Calculated properties

surface reaction CH₂NH₂* → CH₂NH* + H* over η2-CuAl(001) (Al/Cu termination, b < c < a setting) / rev-vdW-DF2 (remark: this method missed its lab check) / intrinsic activation energy of the surface step, from the adsorbed reactant 1.16 eV
bimolecular surface reaction of WCl₅ and Si(CH₃)₃ adsorbates to WCl₄ and SiCl(CH₃)₃ adsorbates on the (110) face of tungsten / harmonic transition-state theory on RPBE//rev-vdW-DF2 (remark: only an estimate, as no saddle converged) / log10 k_fwd (s⁻¹ per site, unit coverages) at 200 °C -6.4 / log10 k_fwd (s⁻¹ per site, unit coverages) at 300 °C -2.4 / log10 k_fwd (s⁻¹ per site, unit coverages) at 400 °C 0.4 / base-10 logarithm of the per-site reverse rate constant in s⁻¹ at 300 °C and unit coverages -2.0
a-Ga-Zn-O (cation ratio Ga:Zn = 2:1), O atom (bonded to 3 Ga; 2.54 Å from the defect) at an O vacancy holding one H (charge +1; as H on metal; the missing O was bonded to 2 Ga and 1 Zn; nearest metals Ga at 1.9 Å, Zn at 2.0 Å, Ga at 2.5 Å, Ga at 2.5 Å and Zn at 3.5 Å) / DFT-r2SCAN (remark: such values missed their lab check; a learned potential made the glass; includes a lasting rearrangement of the glass) / ¹⁷O QCC (C_Q) 5.68 MHz / EFG asymmetry parameter η 0.09
(101)-oriented SiO₂ in the alpha-cristobalite phase with 4.9 surface Cl atoms per nm², etch step (*O)3SiCl + H2O(g) → (*O)2SiCl(OH) + *OH (H2O breaking the Si-O back bond), in-plane cell area of 1.63 nm² / transition-state theory on rev-vdW-DF2//r2SCAN+rVV10 (remark: r2SCAN+rVV10 missed its lab check on barriers) / common logarithm of the rate in s⁻¹ per empty site for crossing the barrier from the gas at 1 Torr and 25 °C -15.1 / common logarithm of the rate in s⁻¹ per empty site for crossing the barrier from the gas at 1 Torr and 250 °C -7.7 / common logarithm of the rate in s⁻¹ per empty site for crossing the barrier from the gas at 1 Torr and 600 °C -3.7 / log10(k/s⁻¹) for barrier crossing from the adsorbed state at 25 °C -8.7 / log10(k/s⁻¹) for barrier crossing from the adsorbed state at 250 °C -0.3